Calculated properties

- pristine Ru(0001), reaction [C5H6O2]H* + Ru(EtCp)(NC4H4) → [C5H6O2]Ru(NC4H4)* + EtCpH (Ru(EtCp)(NC4H4) = (ethylcyclopentadienyl)(pyrrolyl)ruthenium) at a full inhibitor layer of acetylacetone (enol) (bound by Hacac → C5H7O2* + ½ H2; 2.5 per nm²), simulation cell cross-section 1.57 nm²: r2SCAN+rVV10 (remark: not checked against measurements; from a constrained structure, not a true saddle) apparent activation energy relative to the separated reactants 3.09 eV, activation energy from the adsorbed state 4.02 eV
- pristine Mo(110), reaction [C4H9S]* + GaMe3 → Me* + [C4H9S]GaMe2 (GaMe3 = trimethylgallium) at a full inhibitor layer of butanethiol (bound by BuSH → C4H9S* + ½ H2; 5.9 per nm²), less one molecule per cell,, simulation cell cross-section 1.54 nm²: optB88-vdW//r2SCAN+rVV10 (remark: not checked against measurements; from a constrained structure, not a true saddle; the top may be a constrained point on the way into the layer) apparent activation energy relative to the separated reactants 1.05 eV, activation energy from the adsorbed state 1.60 eV
- a-Si₃N₄ surface bearing 4.3 NH₂ groups and 4.3 NH groups per nm², reaction [C4H10O3Si]H* + MoO2Cl2 → [C4H10O3Si]MoO2Cl* + HCl at a full inhibitor layer of butyltrihydroxysilane (bound by Si(nBu)(OH)3 + NH2* → SiC4H11O3* + NH3; 3.4 per nm²), simulation cell cross-section 1.16 nm²: ωB97M-V//r2SCAN+rVV10 (remark: not checked against measurements; an unconfirmed saddle; its edge-sharing tetrahedra may be unusually reactive; one patch of a glass that a learned potential made; the slab has a lower form) apparent activation energy relative to the separated reactants 0.05 eV, activation energy from the adsorbed state 0.74 eV
- model ruthenium native oxide, disordered RuO₂ on Ru(0001), OH density 3.8 per nm², reaction Ru(tmm)(CO)3 → C7H5O3Ru* + H* (by C-H scission; Ru(tmm)(CO)3 = tricarbonyl(trimethylenemethane)ruthenium), simulation cell cross-section 1.57 nm²: rev-vdW-DF2//r2SCAN+rVV10 (remark: r2SCAN+rVV10 missed its lab check on barriers; its electronic state is in doubt; one patch of a glass that a learned potential made) apparent activation energy relative to the separated reactants 0.59 eV
- amorphous SiO₂ with 4.1 OH/nm², reaction [CH3O3S]* + HfCl4 → Cl* + [CH3O3S]HfCl3 at a full inhibitor layer of methanesulfonic acid (bound by MeSO3H + OH* → CH3SO3* + H2O; 3.4 per nm²), less one molecule per cell,, simulation cell cross-section 1.45 nm²: ωB97M-V//r2SCAN+rVV10 (remark: not checked against measurements; an unconfirmed saddle; one patch of a glass that a learned potential made; the slab has a lower form) apparent activation energy relative to the separated reactants -0.42 eV, activation energy from the adsorbed state 0.99 eV
- amorphous Al₂O₃ with 7.2 OH/nm², reaction MoCl5 → MoCl4* + Cl* at a full inhibitor layer of hexafluoroacetylacetone (enol) (bound by Hhfac + OH* → C5HO2F6* + H2O; 2.7 per nm²), simulation cell cross-section 1.11 nm²: HSE06-D3(BJ)//r2SCAN+rVV10 (remark: not checked against measurements; an unconfirmed saddle; one patch of a glass that a learned potential made; the slab has a lower form) apparent activation energy relative to the separated reactants 1.61 eV, activation energy from the adsorbed state 2.07 eV, inhibitor-induced shift in transition-state energy (inhibited minus uninhibited surface, each at its best site) 3.57 eV
- bare Cu(111), reaction [C6H13S]* + Ru(tmm)(CO)3 → [C6H13S]Ru(tmm)(CO)2* + CO (Ru(tmm)(CO)3 = tricarbonyl(trimethylenemethane)ruthenium) at a full inhibitor layer of hexanethiol (bound by HexSH → C6H13S* + ½ H2; 6.1 per nm²), 1.48 nm² cell: r2SCAN+rVV10 (remark: not checked against measurements; a structure isn't fully relaxed; from a constrained structure, not a true saddle; its electronic state is in doubt) apparent activation energy relative to the separated reactants 9.03 eV, activation energy from the adsorbed state 9.34 eV
- pristine W(110), reaction [C6H13S]* + Mo(CO)6 → [C6H13S]Mo(CO)5* + CO at a full inhibitor layer of hexanethiol (bound by HexSH → C6H13S* + ½ H2; 6.1 per nm²), simulation cell cross-section 1.48 nm²: rev-vdW-DF2//r2SCAN+rVV10 (remark: not checked against measurements; a higher saddle may lie on the way; from a constrained structure, not a true saddle; the top may be a constrained point on the way into the layer) apparent activation energy relative to the separated reactants 2.64 eV
- hydroxylated (1̄11) surface of monoclinic ZrO₂, with 4.5 bridging OH groups per nm², reaction O-H* + Hf(MeCp)2Me(OMe) → O-Hf(MeCp)2(OMe)* + CH4 (Hf(MeCp)2Me(OMe) = methoxo(methyl)bis(methylcyclopentadienyl)hafnium), simulation cell cross-section 1.33 nm²: r2SCAN+rVV10 (remark: this method missed its lab check on barriers; other bonds change too) apparent activation energy relative to the separated reactants -0.94 eV
- amorphous Ta₂O₅ with 4.7 OH/nm², reaction [C2H5O]* + MoCl5 → Cl* + [C2H5O]MoCl4 at a full inhibitor layer of ethanol (bound by EtOH + OH* → C2H5O* + H2O; 4.7 per nm²), less one molecule per cell,, simulation cell cross-section 1.27 nm²: r2SCAN+rVV10 (remark: not checked against measurements; from a constrained structure, not a true saddle; one patch of a glass that a learned potential made; the slab has a lower form; the top may be a constrained point on the way into the layer) apparent activation energy relative to the separated reactants -0.42 eV
- amorphous HfO₂ with 6.7 OH/nm², reaction Hf(NEtMe)4 → HfC12H32N4(H)* (in which the surface's O-H bond parts, with what it took from the surface in brackets; Hf(NEtMe)4 = tetrakis(ethylmethylamido)hafnium) at a full inhibitor layer of acetylacetone (enol) (bound by Hacac + OH* → C5H7O2* + H2O; 3.3 per nm²), less one molecule per cell,, simulation cell cross-section 1.19 nm²: optB88-vdW//r2SCAN+rVV10 (remark: not checked against measurements; one patch of a glass that a learned potential made) apparent activation energy relative to the separated reactants -0.17 eV, inhibitor-induced shift in transition-state energy (inhibited minus uninhibited surface, each at its best site) 1.56 eV
- amorphous Si₂N₂O slab bearing NH₂ (1.7 nm⁻²), OH (3.4 nm⁻²) and NH (3.4 nm⁻²), reaction O-H* + BCl3 → O-BCl2* + HCl, simulation cell cross-section 1.18 nm²: rev-vdW-DF2//r2SCAN+rVV10 (remark: r2SCAN+rVV10 missed its lab check on barriers; a lower path may exist; a proton moves first, over the path's highest saddle; its edge-sharing tetrahedra may be unusually reactive; one patch of a glass that a learned potential made; the slab has a lower form) transition-state energy (relative to the separated reactants, after a proton's move) -1.20 eV, transition-state energy of a proton's move on adsorption (relative to the separated reactants) -0.82 eV
- bare TiN(100), reaction Ru(EtCp)(dmpd) → Ru(dmpd)* + EtCp* (Ru(EtCp)(dmpd) = (2,4-dimethylpentadienyl)(ethylcyclopentadienyl)ruthenium) at a full inhibitor layer of trimethoxy(propyl)silane (bound by Si(nPr)(OMe)3 → SiC5H13O2* + CH3O*; 1.7 per nm²), 1.78 nm² cell: r2SCAN+rVV10 (remark: not checked against measurements; from a constrained structure, not a true saddle) apparent activation energy relative to the separated reactants 2.61 eV, inhibitor-induced shift in transition-state energy (inhibited minus uninhibited surface, each at its best site) 2.34 eV